When a-Ga–Ge–Se (9 at.% Ga, 36 at.% Ge and 55 at.% Se) is calculated with r2SCAN with HSE06's shift (remark: a learned potential made the glass), the RI at 1550 nm is 3.001.
We ran r2SCAN with HSE06's shift on a-HfTaLaOx (Hf:Ta:La = 83:12:5) (remark: a learned potential made the glass) and found that its calculated optical gap E_opt from Tauc extrapolation is 5.20 eV and its RI at 633 nm is 2.105.
When a-Ge–Sb–Te–Se (20 at.% Ge, 28 at.% Sb, 5 at.% Te and 47 at.% Se) is calculated with r2SCAN with HSE06's shift (remark: a learned potential made the glass; this method failed a lab check: Tauc gap, between like materials), the calculated optical gap E_opt from Tauc extrapolation is 1.04 eV.
We ran r2SCAN with HSE06's shift on amorphous Sb34Ge16S50 (remark: a learned potential made the glass) and found that its RI at 1550 nm is 3.094.
We ran r2SCAN with HSE06's shift on amorphous Si53Y30Al17 oxide (remark: a learned potential made the glass) and found that its calculated optical gap E_opt from Tauc extrapolation is 6.39 eV and its RI at 633 nm is 1.663.
We ran r2SCAN+rVV10 on amorphous silicon germanium oxide (Si0.92Ge0.08O2) (remark: a learned potential made the glass) and found that its density (d) is 2.351 g cm⁻³, its Young's modulus (Y) is 72.2 GPa, its mean cationic coordination number ⟨CN⟩ is 4.01, its mean bond length is 1.631 Å and its formation energy relative to the pure elements is -2.86 eV atom⁻¹.
We ran r2SCAN+rVV10 on a-Si-Al-O-N (cation ratio Si:Al = 64:36, N/(N+O) = 0.14) (remark: a learned potential made the glass) and found that its density (d) is 2.633 g cm⁻³, its Young's modulus (Y) is 112 GPa, its mean cationic coordination number ⟨CN⟩ is 4.10, its mean bond length is 1.703 Å and its formation energy relative to the pure elements is -2.70 eV atom⁻¹.
When amorphous Si50K30P20 oxide is calculated with r2SCAN with HSE06's shift (remark: a learned potential made the glass), the calculated optical gap E_opt from Tauc extrapolation is 6.72 eV and the RI at 633 nm is 1.481.
We ran r2SCAN with HSE06's shift on a-Ge–As–Sb–Te (14 at.% Ge, 36 at.% As, 20 at.% Sb and 30 at.% Te) (remark: a learned potential made the glass) and found that its RI at 1550 nm is 4.769.
We ran r2SCAN+rVV10 on a-AlBZrOx (Al:B:Zr = 66:19:15) (remark: a learned potential made the glass) and found that its density (d) is 3.492 g cm⁻³, its Young's modulus (Y) is 142 GPa, its mean cationic coordination number ⟨CN⟩ is 4.65, its mean bond length is 1.824 Å and its formation energy relative to the pure elements is -3.17 eV atom⁻¹.
We ran r2SCAN with HSE06's shift on a-Ge–Te–Se (43 at.% Ge, 50 at.% Te and 7 at.% Se) (remark: a learned potential made the glass) and found that its RI at 1550 nm is 4.733.
When amorphous Fe–Sc–B alloy (64 at.% Fe, 7 at.% Sc and 29 at.% B) is calculated with r2SCAN (remark: a learned potential made the glass), the density (d) is 6.583 g cm⁻³, the mean number of nearest neighbours is 11.8, the mean bond length is 2.454 Å and the formation energy relative to the pure elements is -0.0542 eV atom⁻¹.
When a-Hf-Sc-O-N (cation ratio Hf:Sc = 65:35, N/(N+O) = 0.5) is calculated with r2SCAN (remark: a learned potential made the glass), the low-frequency dielectric constant is 25.1.
When amorphous Hf46Ta38Lu16 oxide is calculated with r2SCAN+rVV10 (remark: a learned potential made the glass), the density (d) is 8.723 g cm⁻³, the Young's modulus (Y) is 119 GPa, the mean cationic coordination number ⟨CN⟩ is 6.14, the mean bond length is 2.079 Å and the formation energy relative to the pure elements is -3.45 eV atom⁻¹.
We ran r2SCAN on a-SiAlCaOx (Si:Al:Ca = 46:30:24) (remark: a learned potential made the glass) and found that its low-frequency dielectric constant is 6.95.
When a-PbBiWTeOx (Pb:Bi:W:Te = 50:15:10:25) is calculated with r2SCAN with HSE06's shift (remark: a learned potential made the glass), the calculated optical gap E_opt from Tauc extrapolation is 3.40 eV and the RI at 633 nm is 2.238.